Simulation summary

According to r²SCAN+rVV10, BaRh2Zn3 (space group P6/mmm) has an energy of formation of -0.38 eV/atom.